Computed values

| formula | symmetry | case | functional | remark | result |
|---|---|---|---|---|---|
| hydroxylated monoclinic-phase HfO$_2$ (001), bridging OH density 7.6 per nm² | - | ordered monolayer of the aminosilane C8H21NSi (O-H* + R-SiMe2(NMe2) → O-SiMe2R* + HNMe2, R = butyl), grafting density 2.53 molecules/nm², 2 per simulation cell | r2SCAN+rVV10 on rev-vdW-DF2 geometries | not checked against measurements | monolayer formation energy per molecule from the uncoated substrate and the vapor (negative values favorable) -1.06 eV |
| one magnesium atom incorporated on the silicon sublattice in the outermost plane of the silicon-terminated (021) face of ZrSi$_2$ | - | c shortest, b longest axis (c < a < b) | rev-vdW-DF2 | metastable, as the impurity lies lower away from the site | z(Mg) − z(top atoms of clean surface) 0.67 angstrom; displacement Δr of Mg from its nominal lattice site 0.67 angstrom; nearest-neighbor Mg–Si distance 2.82 angstrom; nearest-neighbor Mg–Zr distance 3.12 angstrom; Mg Bader charge 0.67 e; greatest distance moved by a host atom 0.20 angstrom |
| GaAs | F$\bar{4}$3m | B_Ga at the Ga core of the 90° Shockley partial dislocation, Burgers vector 1/6⟨112⟩, line along ⟨110⟩, glide plane (111), core structure: glide set, with the double-period reconstruction, one defect per 16.0 Å of line | HSE06 on r2SCAN geometries | the same calculation in r2SCAN missed its lab check in Si | defect–dislocation binding energy at E$_F$ = E$_V$ + 0.45 eV, positive for attraction 0.52 eV; defect–dislocation binding energy at E$_F$ = E$_V$ + 1.19 eV, positive for attraction 0.48 eV |
| AlRh | Pm$\bar{3}$m | vacancy-mediated migration of Ru, on the Rh sublattice, in a pair with one Rh vacancy | RPBE on r2SCAN geometries | not checked against measurements; activation energies built on it missed their lab check | migration energy for three-dimensional diffusion 3.68 eV; highest saddle-point energy for solute jumps, relative to the most stable solute–vacancy pair 3.68 eV |
| In-Ga-Zn oxide (amorphous, 2:1:2 metal atomic ratio) | - | O atom (neighbours Ga at 1.84 Å (which has 4 O), Ga at 1.85 Å (4 O), Zn at 1.98 Å (4 O)), sample 7, generated by quenching, no defect introduced | r2SCAN ΔSCF | not checked against measurements; a learned potential made the glass | ΔE$_B$(O 1s) with respect to the pristine-film O average 0.71 eV |
| reconstructed fluorinated h-La$_2$O$_3$(0001) with F, after substitution of 0.8 O nm⁻² by 2 F apiece | - | removal of one surface atom as LaF3(g), periodic surface cell, 1.20 nm² in area | RPBE//r2SCAN+rVV10 | not checked against measurements; an upper bound | E$_{rem}$, lowest value among the sites found, any ligands sourced from the surface 3.51 eV |
| substitutional Mg_Hf defect at the (100) 180° domain wall of Pca2_1 Hf$_{0.5}$Zr$_{0.5}$O$_2$ | - | opposite tetragonal pattern on the two sides of the wall, polar layers matched, alternating cation layers along c, in the -2 charge state, at (0, 0, 0) of the non-polar parent cell, 51 Å² wall area per defect, oxygen crosses the cation plane during wall motion | LDA on r2SCAN+rVV10 geometries | not checked against measurements | E$_b$ of the pristine domain wall (same wall area) 0.138 eV |
| ZnGaInO$_4$ | P2/m | (v$_\text{Ga}$–W$_\text{In}$) defect complex, Ga and Zn ordered in rows, charge -1, spin 1/2, on the In site with 6 O at a mean 2.19 Å, about C1 symmetry, nucleus: Zn with 4 O at 1.96 to 2.01 Å, 3.62 Å from the atom with the most spin | PBEsol on HSE06 geometries | sensitive to the k-mesh; the isotropic part lacks core polarization | a$_{iso}$(⁶⁷Zn) 3.46 MHz; axial hyperfine parameter b(⁶⁷Zn) (where A∥ = a + 2b) 0.29 MHz |
| α-Al2O3 | R-3c | Ca on Al's site next to interstitial Cu, charge +2, spin 1, about C1 symmetry, nucleus: O with 4 Al at 1.90 to 2.14 Å and 1 Cu at 1.92 Å, 1.92 Å from the atom with the most spin | HSE | - | ¹⁷O isotropic hyperfine coupling constant -18.8 MHz; A$_{dip}$(¹⁷O) (A∥ = A$_{iso}$ + 2A_dip) -14.3 MHz; ¹⁷O quadrupole coupling constant -3.10 MHz; η$_Q$ 0.84; Voronoi spin population of the atom 0.149 electrons; spin-up minus spin-down s occupation in the atom's PAW sphere 0.006 electrons |
| Mo(110), with half a layer of O in threefold hollows (2×1) | - | C atom (bonded to H, 2 C and Ru; one of 6 alike) of intact adsorbed (benzene)(1,3-cyclohexadiene)ruthenium, coverage 0.89 per nm² | r2SCAN ΔSCF on r2SCAN+rVV10 geometries | not checked against measurements; partly dissociated, with a bond stretched by over 18%; at best metastable, as a reacted form is lower | core-level C 1s binding-energy shift (relative to C bonded to H, 2 C and Ru in gaseous Ru(C6H6)(chd), a weighted mean over 10 such atoms, after adding the adsorbate-free surface's work function) -0.37 eV; initial-state part of the C 1s shift (relative to C bonded to H, 2 C and Ru in gaseous Ru(C6H6)(chd), a weighted mean over 10 such atoms, after adding the adsorbate-free surface's work function) 1.55 eV; final-state (screening) part of the C 1s shift (relative to C bonded to H, 2 C and Ru in gaseous Ru(C6H6)(chd), a weighted mean over 10 such atoms, after adding the adsorbate-free surface's work function) -1.92 eV |
| the first transition state in the aqueous oxidation of the Si-Si bond of Si(OH)F-Si on an edge of a ten-atom cage cut from silicon and capped with H, as on a (100) face (a cluster model of silicon) by H2O2 with F⁻ | - | 3 further explicit waters, etchant at 1 mol/L, its parts already together, multistep oxidation; at this point: Si-O forms and 2 H transfers | B3LYP-D4/C-PCM | - | r(Si–Si_leaving) 2.375 angstrom; imaginary frequency (absolute value) 516 1/cm; incipient Si–O bond length 1.974 angstrom; angle between the forming bond and the leaving-group bond 84 ° |
| a shorted capacitor of polar (Pca21) HfO2 (111) between Ru(0001) electrodes | - | 6 cation planes thick, hcp Ru strained to fit the film, abrupt single-domain model, polarization counted from cubic fluorite, with 1/2 H added for each outermost cation at its top interface, polarized away from the top interface | PBEsol with a finer k-mesh on r2SCAN+rVV10 geometries | the same calculation in HSE06 missed its lab check | φ$_{Bn}$ at the interface where P points from the electrode into the film 1.94 eV; n-type Schottky barrier with polarisation pointing towards the interface 2.02 eV; hole SBH at the interface on the tail side of the polarization vector 2.42 eV; hole barrier height for polarization directed toward the interface 2.34 eV |